Computed values

At the PBEsol ΔSCF on HSE06 geometries level, an O atom (bonded to 3 Zr at 2.07 to 2.19 Å; 1.6 Å from the defect's centre; 2.6 Å into the amorphous ZrO2 from the interface) at an O vacancy (charge +2; 4.1 Å into the amorphous ZrO2 from the interface) in a stack of amorphous Al₂O₃ with an amorphous ZrO₂ overlayer (remark: atoms' shifts narrowly missed their lab check; one small model of the interface; includes a wider rearrangement of the stack) shows a core-level shift (CLS) of O 1s from its mean binding energy inside the pristine (defect-free) amorphous ZrO₂ of 0.57 eV, an O 1s ΔBE (initial-state part, ref. mean BE inside a-ZrO₂ without the defect) of 0.53 eV and an O 1s final-state shift, referenced to the mean peak position in the interior of the pristine amorphous ZrO₂ of 0.04 eV.
At the PBEsol ΔSCF on HSE06 geometries level, an O atom (bonded to 1 H at 0.97 Å, 1 Al at 1.81 Å, 1 Ga at 2.13 Å and 1 Zn at 2.22 Å; bonded to the added H; 0.3 Å into the amorphous InGa3Zn2O8 from the interface) at interstitial H (charge +1; 0.9 Å into the amorphous InGa3Zn2O8 from the interface) in a stack of amorphous Al2O3 on amorphous InGa3Zn2O8 (remark: atoms' shifts narrowly missed their lab check; one small model of the interface) shows an O 1s chemical shift relative to the same atom in the absence of the defect of 1.98 eV, an O 1s chemical shift due to initial-state effects, relative to the same atom in the defect-free system of 1.53 eV and a final-state (screening) contribution to the O 1s binding energy shift relative to the same atom in the defect-free structure of 0.45 eV.
According to HSE06 ΔSCF on r²SCAN geometries, an O atom (neighbours Ga at 1.89 Å (which has 4 O), In at 2.16 Å (4 O), In at 2.30 Å (5 O), In at 2.39 Å (5 O); 2.77 Å from the defect) at interstitial H (charge -1; as H on metal; nearest metals Zn at 1.6 Å, In at 2.0 Å, In at 3.3 Å, In at 3.3 Å and Zn at 3.4 Å) in amorphous In-Ga-Zn oxide (In:Ga:Zn = 5:1:6) (remark: not checked against measurements; a learned potential made the glass; usually not the lowest form at this charge; without the cell's charged background, about 0.2 eV higher per unit of positive charge) has an O 1s core-level shift (CLS) from the mean O binding energy in the pristine film of 0.19 eV.
According to HSE06 ΔSCF on r²SCAN geometries, an O atom (neighbours Zn at 1.93 Å (which has 3 O), Zn at 1.96 Å (4 O), Zn at 1.98 Å (4 O), In at 2.25 Å (6 O); 2.52 Å from the defect) at interstitial H (charge -1; as H on metal; nearest metals Zn at 1.9 Å, In at 1.9 Å, Zn at 1.9 Å, Zn at 3.2 Å and Zn at 3.2 Å) in amorphous In-Zn oxide (In:Zn = 1:2) (remark: not checked against measurements; a learned potential made the glass; usually not the lowest form at this charge; includes a lasting rearrangement of the glass; without the cell's charged background, about 0.2 eV higher per unit of positive charge) has an O 1s core-level shift (CLS) from the mean O binding energy in the pristine film of -0.07 eV.
At the HSE06 ΔSCF on r²SCAN geometries level, an O atom (neighbours Ga at 1.87 Å (which has 5 O), In at 2.08 Å (4 O), In at 2.21 Å (5 O); 1.61 Å from the defect) at an O vacancy (charge +2; the missing O was bonded to 2 In, 1 Ga and 1 Zn; nearest metals In at 2.1 Å, Ga at 2.4 Å, In at 2.7 Å, Zn at 2.7 Å and In at 3.5 Å) in amorphous InGaZnO_x (In/Ga/Zn molar ratio 2/1/1) (remark: not checked against measurements; a learned potential made the glass; without the cell's charged background, about 0.2 eV higher per unit of positive charge) shows an O 1s core-level shift (CLS) from the mean O binding energy in the pristine film of 0.65 eV.
According to LAK ΔSCF on r²SCAN geometries, an O atom (neighbours In at 2.08 Å (which has 5 O), In at 2.18 Å (5 O), In at 2.25 Å (4 O), In at 2.37 Å (5 O); 2.96 Å from the defect) at an O vacancy holding one H (charge +1; as H on metal; the missing O was bonded to 2 In and 1 Ga; nearest metals In at 1.8 Å, In at 2.2 Å, Ga at 2.8 Å, In at 3.2 Å and In at 3.6 Å) in amorphous In-Ga-Zn oxide (In:Ga:Zn = 10:1:1) (remark: not checked against measurements; a learned potential made the glass; without the cell's charged background, about 0.2 eV higher per unit of positive charge) has an O 1s core-level shift (CLS) from the mean O binding energy in the pristine film of 0.20 eV.
According to LAK ΔSCF on r²SCAN geometries, an O atom (neighbours Ga at 1.80 Å (which has 4 O), Zn at 1.94 Å (4 O), Zn at 1.98 Å (4 O)) in amorphous InGaZnO_x (In/Ga/Zn molar ratio 1/3/2) (defect-free, melt-quenched sample 8) (remark: not checked against measurements; a learned potential made the glass) has an O 1s core-level shift (CLS) from the mean O binding energy in the pristine film of -0.27 eV.
According to r²SCAN ΔSCF on r²SCAN+rVV10 geometries, an O atom (in C5H7CuO2; bonded to C and Cu; one of 2 alike) of the adsorbed product of the step Cu(acac)2 → Cu(acac)* + acac* on adsorbate-free Rh(111) (coverage 1.01 × 10¹⁴ cm⁻²) (remark: not checked against measurements; the product may have lower forms) has a work-function-corrected O 1s binding energy shift vs. O with 2 bonded H neighbours in H₂O vapour (Φ of the adsorbate-free surface added) of -3.88 eV, an initial-state O 1s binding energy shift (vs. O bound to 2 H in gaseous H₂O, work function of the adsorbate-free surface added) of 1.10 eV and a final-state (FS) term of the O 1s CLS (ref. O bound to 2 H in H₂O gas, adsorbate-free surface WF added) of -4.98 eV.